First-principles data

DFT-r2SCAN gives W on Ru's site in amorphous Ru50Ta50 (mean over sites) (remark: not checked against measurements; a learned potential made the glass; some hops don't start from their lowest state; only 2 sites gave a value; sites were chosen for an easy hop of the host's atom) an impurity–vacancy binding energy with a neighboring V_Ru (positive values mean attraction) of -0.21 eV and a jump barrier into an adjacent ruthenium vacancy of 0.55 eV.

DFT-r2SCAN predicts that Ru-site Al in amorphous Ru50Ti50 (site average) (remark: not checked against measurements; a learned potential made the glass; sites were chosen for an easy hop of the host's atom) has an impurity–vacancy binding energy with a neighboring V_Ru (positive values mean attraction) of -0.20 eV and a jump barrier into an adjacent ruthenium vacancy of 0.47 eV.

RPBE on r²SCAN geometries predicts that Ru-site Ir in amorphous Ru50Zr50 (site average) (remark: not checked against measurements; a learned potential made the glass; sites were chosen for an easy hop of the host's atom) has an impurity–vacancy binding energy with a neighboring V_Ru (positive values mean attraction) of 0.03 eV and a jump barrier into an adjacent ruthenium vacancy of 1.05 eV.

RPBE on r²SCAN geometries predicts that Ta on Ru's site in amorphous Ru50Ta50 (mean over sites) (remark: not checked against measurements; a learned potential made the glass; only 2 sites gave a value; sites were chosen for an easy hop of the host's atom) has an impurity–vacancy binding energy with a neighboring V_Ru (positive values mean attraction) of -0.04 eV and a jump barrier into an adjacent ruthenium vacancy of 0.39 eV.

RPBE on r²SCAN geometries predicts that Au on Ru's site in amorphous Ru50Ta50 (mean over sites) (remark: not checked against measurements; a learned potential made the glass; only 1 site gave a value; sites were chosen for an easy hop of the host's atom) has an impurity–vacancy binding energy with a neighboring V_Ru (positive values mean attraction) of 0.24 eV and a jump barrier into an adjacent ruthenium vacancy of 0.73 eV.

DFT-r2SCAN gives Ru-site Nb in amorphous Ru50Ta50 (site average) (remark: not checked against measurements; a learned potential made the glass; only 2 sites gave a value; sites were chosen for an easy hop of the host's atom) an impurity–vacancy binding energy with a neighboring V_Ru (positive values mean attraction) of 0.09 eV and a jump barrier into an adjacent ruthenium vacancy of 0.37 eV.